Calculated properties

BaSrZnP2 [Cmc21] was studied in r²SCAN, where its mean electron effective mass equals 0.35 electron masses. Within r2SCAN+rVV10, the (10-10) surface of Cs3F2Cl [P-3m1] (7.6 Å film) is found to have a surface energy of 0.4 J/m². Within LDA, ZrNbCN [#99] is found to have a density of states within about 0.4 eV of the Fermi level of 0.354 states/eV per atom. The (001) surface of Ca2PtAs2 [C2/m] (9.6 Å film) was studied in HSE06, where its work function equals 4.4 eV. The (110) surface of SnPo [F-43m] (7.6 Å film) was studied in LDA, where its ionization potential equals 4.4 eV. Within OFR2, a neutral U vacancy in UVC2 [Pnma] (32-atom cell) (remark: doubtful: the average over energy may be far from the value at the Fermi level itself, and can even change the other way) is found to have a density of states within about 0.4 eV of the Fermi level of 0.911 states/eV per atom. The (110) surface of ordered LaIn0.5Ga0.5 [#123] (d_slab = 8.0 Å) was studied in r2SCAN+rVV10+SOC, where its work function equals 3.5 eV. Within r²SCAN, ordered Cs1.5Rb1.5Bi [#156] is found to have a shear modulus (Hill average) of 4.72 GPa, a Young's modulus (Hill average) of 12.13 GPa, an elastic constant C11 of 17.41 GPa, an elastic constant C12 of 7.88 GPa and an elastic constant C13 of 3.63 GPa. The (11-20) surface of KO3Br [#160] (d_slab = 8.9 Å) was studied in r²SCAN, where its surface energy equals 0.2 J/m². Within evGW@r2SCAN, a neutral Se-on-Al antisite in InAlSe3 [Cmc21] (30-atom cell) is found to have a calculated widest gap near the Fermi level of 1.126 eV and a calculated gap between filled and empty levels of 1.126 eV. A neutral vacancy on the Pt sublattice (V_Pt) (next to 2 Al, 2 Mo, 2 Nb and 6 Pt) in NbMo2Pt4Al4 [#8] (relative to the pure elements, supercell of 33 atoms) was studied in PBEsol, where its formation energy equals 2.3 eV. Ti substituting for Ag in AgAlS2 [P3m1] (1 in 9) was studied in HSE06, where its substitution energy equals 0.1 eV. Within HSE12s, ErCo2Ge2 [#139] is found to have a density of states within about 0.2 eV of the Fermi level of 0.217 states/eV per atom, a spin polarisation near the Fermi level of 0.00 % and a largest spin moment on one atom of 3.037 μB. Within r²SCAN, a neutral Rh-on-Nb antisite defect (Rh_Nb) in NbRh5Si [#123] (28 atoms per supercell) is found to have a density of states within about 0.4 eV of the Fermi level of 0.818 states/eV per atom. Y4CuZn2Ga [#166] was studied in PBEsol, where its density of states within about 0.4 eV of the Fermi level equals 0.858 states/eV per atom. A neutral Co-on-Sb antisite in CoSb2O6 [P-31m] (27-atom cell) was studied in mTASK (remark: not the ground state), where its net spin moment of the cell equals 15 μB and its largest spin moment on one atom equals 3.319 μB. The (100) surface of TeSO4 [Ima2] (9.9 Å film) was studied in r²SCAN, where its electron affinity equals 4.4 eV. Within r2SCAN+D3(BJ)-ATM, the (001) surface of V2TiO5 [#63] (d_slab = 14.6 Å) is found to have an electron affinity of 3.8 eV. Within PET-MAD-S 1.6+D3(BJ) (machine-learned potential), Ca2MgPAs [#36] is found to have a volume of 24 Å³ per atom. Within optB86b-vdW, Nb4AlGeC2 [P-6m2] (remark: doubtful: it includes the strain energy of another functional's geometry) is found to have a formation energy of -0.6 eV per atom. Cd on the Al site (Cd_Al) (next to 6 Al, 4 Ni and 4 Ru) in RuRhNiAl3 [#99] (1 out of 12) was studied in LDA (remark: doubtful: it includes the strain energy of another functional's geometry), where its substitution energy equals 2.3 eV. The (001) surface of Mg4VO5 [#87] (d_slab = 4.2 Å) was studied in r2SCAN+D3(BJ)-ATM (remark: not the ground state), where its ionization potential equals 1.9 eV. Within HSE06, the (100) surface of CaRhNiSi2 [#119] (d_slab = 4.0 Å) is found to have a calculated band gap of 0.0 eV. Within r²SCAN, a neutral vacancy on the Ir sublattice (V_Ir) in Rb4IrO4 [#12] (36 atoms per supercell) is found to have a mean outward shift of the defect site's first shell of neighbours of 0.444 Å and a largest shift of a host atom of 0.464 Å.